Calculated properties

Q: What does optB88-vdW//rev-vdW-DF2 give for the loss of one H atom from adsorbed CH3N(CH2)CH3 to the Pt(111) surface, leaving CH3N(CH2)CH2* and H* (remark: the same calculation in rev-vdW-DF2 missed its lab check)?
A: The activation barrier relative to the adsorbed reactant is 0.70 eV.

Q: What does r2SCAN give for a Na atom occupying a Zr lattice site in ZrN (space group Fm-3m) (remark: not checked against measurements)?
A: The E_sol(Na), μ_Na = E_bulk(Na), μ_Zr = E_bulk(Zr) is 1.85 eV.

Q: What does r2SCAN with semicore states give for a Zn atom (bonded to 4 O at 1.94 to 2.47 Å) in amorphous Ga-Zn-O with Ga:Zn = 1:2 (defect-free, melt-quenched sample 2) (remark: such values missed their lab check; a learned potential made the glass)?
A: The ⁶⁷Zn NQCC (C_Q) is 41.4 MHz.

Q: What does rev-vdW-DF2 with HSE06 band edges give for W on Ga's site in ZnInGaO4 (space group R3m) (with the pure elements as reservoirs) (remark: an unsure finite-size correction; not checked against measurements)?
A: The formation energy ΔEf with the Fermi level at the center of the bandgap is -0.87 eV and the favored charge state for the Fermi level at the gap center is 3 e.

Task: estimate the r2SCAN+rVV10 result for wurtzite AlN containing 16.7 at.% lutetium relative to total cations (no applied stress, one quasirandom Al40Lu8N48 supercell, single-domain homogeneous reversal by way of the h-BN-type structure) (remark: this method missed its lab check; real films switch at far lower fields).
Answer: forward intrinsic coercive field (maximum-slope estimate from the switching path) 25.2 MV/cm and backward-switching intrinsic Ec, from the steepest gradient of the energy–polarization path 25.0 MV/cm

Task: estimate the LAK on r2SCAN geometries result for a Ga atom (neighbours O at 1.84, 1.88, 1.90 and 2.08 Å; nearest metal Ga at 2.85 Å; 2.0 Å from the defect) at an O vacancy (charge +1; the missing O was bonded to 1 In and 2 Ga; nearest metals Ga at 1.7 Å, Ga at 2.0 Å, In at 2.3 Å, In at 3.5 Å and In at 3.5 Å) in amorphous In-Ga-O with In:Ga = 1:1 (remark: not checked against measurements; a learned potential made the glass; the isotropic part lacks core polarization; this form is never the stable one in HSE06).
Answer: isotropic average Tr(A)/3 of the ⁶⁹Ga hyperfine tensor 765 MHz, ⁶⁹Ga principal HFCC (smallest in magnitude) 727 MHz, intermediate-magnitude principal component of the gallium-69 hyperfine interaction 729 MHz and largest-magnitude ⁶⁹Ga A-tensor principal component 839 MHz

Q: What does DD-RSH-CAM give for C on Mg's site in MgO (space group Fm-3m) (remark: a charge may not be stable; the host's gap may be too wide)?
A: The (3−/4−) defect level above the top of the valence band is 8.30 eV and the (3−/4−) defect level below the bottom of the conduction band is 0.23 eV.

Q: What does LDA give for (In, Sb) co-doped TiO2 in the α-PbO2 structure (1 In and 1 Sb on Ti sites per 8 f.u.) (most stable of the configurations tested, unstressed) (remark: the same calculation in r2SCAN+rVV10 missed its lab check; these methods wrongly put other TiO2 phases below rutile; the α-PbO2-type cell's phonons weren't tested)?
A: The total energy referenced to the rutile polymorph is -37.3 meV per formula unit.

Task: estimate the r2SCAN result for a vacant Ge site near the interface between a pseudomorphic Si0.75Ge0.25 layer and its Si(001) substrate (d_int = 3.4 Å in Si0.75Ge0.25 (interface #1), 1NN shell: 2 Ge, 2 Si) (remark: one site in one model; shallow levels aren't counted; includes a wider rearrangement of the stack).
Answer: preferred charge state in the p-type limit (Fermi level at the Si0.75Ge0.25 VBM) 0.00 e and q (EF at Si0.75Ge0.25 CBM) -2 e

Q: What does r2SCAN+rVV10 give for monoclinic P21/c Hf0.5Zr0.5O2 doped with 6.25% Si on the cation sites (-3% biaxial strain relative to the polar phase's (111) plane, lowest-energy orientation for this phase, one Hf15Zr15Si2O64 SQS cell) (remark: the monoclinic phase is strongly distorted)?
A: The average Bader charge per Si atom is 3.31 e, the average Bader charge per Hf atom is 2.72 e, the average Bader charge per Zr atom is 2.68 e and the average Bader charge per O atom is -1.37 e.

Q: What does r2SCAN on r2SCAN+rVV10 geometries give for the adsorbed product of the step RuCp2 → Ru(C5H5)* + C5H5* on clean W(110) (adsorbed at an areal density of 0.88/nm²) (remark: the product may have lower forms)?
A: The work function Φ of the adsorbate/substrate system is 4.10 eV.

Task: estimate the r2SCAN+rVV10 result for HfO2:N in the monoclinic P21/c phase, N on 3.12% of the anion sublattice, compensating V_O on 1.56% of sites (Hf32O61N2 supercell in its lowest-energy orientation, clamped to the 0% biaxially strained (111) plane of the polar phase) (remark: the monoclinic phase is strongly distorted).
Answer: mass per unit volume 9.975 g/cm³ and effective polar phonon frequency ω_eff 282 cm⁻¹

Q: What does r2SCAN on HSE06 geometries give for B on Si's site next to Mg on Si's site in α-quartz SiO2 (space group P3221) (charge 0, spin 1/2, about C1 symmetry, nucleus: Si with 4 O at 1.59 to 1.72 Å, 2.43 Å from the atom with the most spin)?
A: The integrated spin magnetization in the atom's Voronoi volume is 0.002 electrons.

Task: estimate the r2SCAN+rVV10 result for P42/nmc tetragonal HfO2 containing 18.8% germanium on the metal sites (fully relaxed, single Hf26Ge6O64 SQS) (remark: not checked against measurements; the tetragonal cell is distorted, and is tetragonal only on average).
Answer: minimum pseudocubic lattice parameter 4.974 Å, length of the middle pseudocubic axis 5.020 Å and pseudocubic long-axis length 5.247 Å

Task: estimate the transition-state theory on HSE06-D3(BJ)//r2SCAN+rVV10 result for the reaction O-H* + HfCpCl3 → O-Hf(C5H5)Cl2* + HCl (HfCpCl3 = trichloro(cyclopentadienyl)hafnium) on Cu2O(100) surface bearing 5.6 bridging OH groups per nm², representing the native oxide of copper (1.43 nm² surface unit cell, gas-phase pressure of 10 Pa) (remark: r2SCAN+rVV10 missed its lab check on sticking probabilities; includes a rearrangement of the surface).
Answer: Arrhenius activation energy of the reaction from the adsorbed state at 250 °C 0.61 eV and common logarithm of the forward reaction rate coefficient (per second, from the adsorbed state) at 250 °C 6.7

Task: estimate the ωB97M-V/SMD//B3LYP-D4 with no outer waters result for the monocation [Y(C2O4)(H2O)7]⁺ in water solution (tricapped trigonal prismatic, singlet, ligand bound by 2 carboxyl O; ligand, in any protonation state: oxalate).
Answer: intrinsic atomic orbital partial charge on yttrium 1.41 e, intrinsic atomic orbital charge on the oxalate ligand -1.51 e, mean IAO fragment charge per aquo ligand 0.16 e and IAO charge on the most positive H 0.430 e